We ran HSE06 hybrid DFT on Si at the O position in wurtzite ZnO [P6₃mc] (chemical potentials referenced to the elemental phases) (remark: not checked against measurements) and found that its formation energy with Fermi level in mid gap is 2.74 eV, its most stable charge with Fermi level in mid gap is 4 e, its formation energy with Fermi level at valence band top (charge +4) is -2.35 eV and its formation energy with Fermi level at valence band top (charge +2) is 1.42 eV.
We ran HSE06 hybrid DFT on interstitial Ag in FeSi-type RuSi [P213] (with the pure elements as reservoirs) (remark: an unsure finite-size correction; a lower state may be missing; not checked against measurements) and found that its formation energy with Fermi level in mid gap is 7.19 eV, its most stable charge with Fermi level in mid gap is 0.00 e, its formation energy with Fermi level at valence band top (charge 0) is 7.19 eV and its formation energy with Fermi level at valence band top (charge -1) is 7.68 eV.
We ran HSE06 hybrid DFT on Pb on B's site in cubic BAs [F-43m] (with the pure elements as reservoirs) (remark: not checked against measurements) and found that its formation energy with Fermi level in mid gap is 4.89 eV, its most stable charge with Fermi level in mid gap is 1 e, its formation energy with Fermi level at valence band top (charge +1) is 3.98 eV and its formation energy with Fermi level at valence band top (charge 0) is 5.63 eV.
We ran rev-vdW-DF2 with HSE06 band edges on Pt at an interstitial site in Cu₂O [Pn-3m] (chemical potentials referenced to the elemental phases) (remark: a lower state may be missing; not checked against measurements) and found that its formation energy with Fermi level in mid gap is 2.66 eV and its most stable charge with Fermi level in mid gap is 0.00 e.
We ran r2SCAN with HSE06 band edges on Li at the Zr position in ordered Hf₀.₅Zr₀.₅O₂ [P2₁] (ordered compound, μ_i set to the pure elements) (remark: not checked against measurements) and found that its formation energy with Fermi level in mid gap is 6.60 eV and its most stable charge with Fermi level in mid gap is -3 e.
We ran rev-vdW-DF2 with HSE06 band edges on Zr at the Al position in ordered Ga₀.₈₇₅Al₀.₁₂₅As [F-43m] (ordered compound, μ_i set to the pure elements) (remark: not checked against measurements) and found that its formation energy with Fermi level in mid gap is 1.10 eV and its most stable charge with Fermi level in mid gap is 1 e.
We ran HSE06 hybrid DFT on Er on Si's site in Si2CN4 [Aea2] (with the pure elements as reservoirs) (remark: the guest's 4f shell is frozen; not checked against measurements) and found that its formation energy with Fermi level in mid gap is 0.27 eV, its most stable charge with Fermi level in mid gap is -1 e, its formation energy with Fermi level at valence band top (charge +3) is 0.23 eV and its formation energy with Fermi level at valence band top (charge -1) is 3.17 eV.
When Nb on Pb's site in Pb2ZrTiO6 [R3m] (on the 3a site with 9 O neighbours at a mean 2.77 Å, with the pure elements as reservoirs) is calculated with HSE06 hybrid DFT (remark: a lower state may be missing; a hybrid suits this metal reservoir poorly; not checked against measurements), the formation energy with Fermi level in mid gap is -2.49 eV, the most stable charge with Fermi level in mid gap is 3 e, the formation energy with Fermi level at valence band top (charge +3) is -8.37 eV, the formation energy with Fermi level at valence band top (charge +2) is -5.93 eV, the formation energy with Fermi level at valence band top (charge +1) is -2.88 eV and the formation energy with Fermi level at valence band top (charge 0) is 0.27 eV.
When Ba on Al's site in Ga3AlP4 [P-43m] (an ordered alloy, with the pure elements as reservoirs) is calculated with r2SCAN with HSE06 band edges (remark: not converged with the cell's size; not checked against measurements), the formation energy with Fermi level in mid gap is 2.92 eV and the most stable charge with Fermi level in mid gap is -1 e.
When Pt at the Al position in ordered In₀.₂₅Al₀.₇₅P [P-43m] (ordered phase of the alloy, optimal growth conditions for incorporation, chemical potentials of -1.34 eV (Pt) and -0.98 eV (Al) relative to their elemental references) is calculated with r2SCAN with HSE06 band edges (remark: not checked against measurements), the formation energy with Fermi level in mid gap is 2.77 eV.
We ran rev-vdW-DF2 with HSE06 band edges on H at an interstitial site in ordered AlSb₀.₁₂₅As₀.₈₇₅ [F-43m] (ordered compound, μ_i set to the pure elements) (remark: a lower state may be missing; not checked against measurements) and found that its formation energy with Fermi level in mid gap is 0.93 eV and its most stable charge with Fermi level in mid gap is -1 e.
When Te at the Sb position in ordered AlSb₀.₅As₀.₅ [P-4m2] (ordered compound, μ_i set to the pure elements) is calculated with rev-vdW-DF2 with HSE06 band edges (remark: not checked against measurements), the formation energy with Fermi level in mid gap is -0.40 eV and the most stable charge with Fermi level in mid gap is 1 e.
When Sn at the S position in ordered GeSe₀.₂₅S₀.₇₅ [P-1] (ordered alloy, Wyckoff site 2i with 3 Ge neighbors at an average distance of 2.43 Å, chemical potentials of the pure elements) is calculated with rev-vdW-DF2 with HSE06 band edges (remark: not checked against measurements), the formation energy with Fermi level in mid gap is 2.35 eV and the most stable charge with Fermi level in mid gap is 0.00 e.
We ran HSE06 hybrid DFT on Ag at the Si position in zircon-type ZrSiO₄ (chemical potentials referenced to the elemental phases) (remark: not checked against measurements) and found that its formation energy with Fermi level in mid gap is 11.41 eV, its most stable charge with Fermi level in mid gap is -2 e, its formation energy with Fermi level at valence band top (charge +2) is 10.52 eV, its formation energy with Fermi level at valence band top (charge +1) is 11.82 eV, its formation energy with Fermi level at valence band top (charge -1) is 15.08 eV and its formation energy with Fermi level at valence band top (charge -2) is 17.87 eV.
When W at the Al position in normal spinel MgAl₂O₄ (chemical potentials referenced to the elemental phases) is calculated with HSE06 hybrid DFT (remark: a hybrid suits this metal reservoir poorly; not checked against measurements), the formation energy with Fermi level in mid gap is 5.41 eV, the most stable charge with Fermi level in mid gap is 1 e, the formation energy with Fermi level at valence band top (charge +3) is -3.02 eV, the formation energy with Fermi level at valence band top (charge +2) is -1.09 eV, the formation energy with Fermi level at valence band top (charge +1) is 1.82 eV and the formation energy with Fermi level at valence band top (charge 0) is 5.86 eV.
We ran r2SCAN+rVV10 with HSE06 band edges on Pt at an interstitial site in monoclinic As₂Te₃ (chemical potentials referenced to the elemental phases) (remark: a lower state may be missing; not checked against measurements) and found that its formation energy with Fermi level in mid gap is 0.30 eV and its most stable charge with Fermi level in mid gap is 0.00 e.
When Re at the Al position in rhombohedral perovskite LaAlO₃ (chemical potentials referenced to the elemental phases) is calculated with rev-vdW-DF2 with HSE06 band edges (remark: not checked against measurements), the formation energy with Fermi level in mid gap is 5.97 eV and the most stable charge with Fermi level in mid gap is 1 e.
We ran HSE06 hybrid DFT on F at the Te position in zinc-blende CdTe [F-43m] (chemical potentials referenced to the elemental phases) (remark: not checked against measurements) and found that its formation energy with Fermi level in mid gap is -1.44 eV, its most stable charge with Fermi level in mid gap is 1 e, its formation energy with Fermi level at valence band top (charge +1) is -2.23 eV and its formation energy with Fermi level at valence band top (charge -1) is 0.51 eV.
When Pd at an interstitial site in trigonal Te (chemical potentials referenced to the elemental phases) is calculated with r2SCAN+rVV10 with HSE06 band edges (remark: an unsure finite-size correction; a lower state may be missing; not checked against measurements), the formation energy with Fermi level in mid gap is 0.26 eV and the most stable charge with Fermi level in mid gap is 0.00 e.
We ran r2SCAN+rVV10 with HSE06 band edges on P at the S position in stibnite Sb₂S₃ [Pnma] (at the 4c position, 3 × Sb at ⟨d⟩ = 2.72 Å, under the growth limit most favourable to the dopant (Δμ_P = 0 eV, Δμ_S = -0.53 eV, zero = pure element)) (remark: not checked against measurements) and found that its formation energy with Fermi level in mid gap is 0.69 eV.
When Mg at the Ga position in ordered Ga₀.₅Al₀.₅Sb [P-4m2] (ordered compound, μ_i set to the pure elements) is calculated with r2SCAN+rVV10 with HSE06 band edges (remark: not checked against measurements), the formation energy with Fermi level in mid gap is -0.02 eV and the most stable charge with Fermi level in mid gap is -1 e.
We ran r2SCAN with HSE06 band edges on Cr at the In position in ordered In₀.₂₅Al₀.₇₅As [P-43m] (ordered compound, μ_i set to the pure elements) (remark: not checked against measurements) and found that its formation energy with Fermi level in mid gap is 1.38 eV and its most stable charge with Fermi level in mid gap is 0.00 e.
We ran r2SCAN with HSE06 band edges on Ta at the La position in bixbyite La₂O₃ (24d site, coordinated by 6 O at 2.45 Å on average, elemental reservoirs) (remark: a lower state may be missing; not checked against measurements) and found that its formation energy with Fermi level in mid gap is 0.40 eV and its most stable charge with Fermi level in mid gap is 2 e.
We ran rev-vdW-DF2 with HSE06 band edges on Mn at an interstitial site in wurtzite InN (chemical potentials referenced to the elemental phases) (remark: an unsure finite-size correction; a lower state may be missing; not checked against measurements) and found that its formation energy with Fermi level in mid gap is 0.52 eV and its most stable charge with Fermi level in mid gap is 2 e.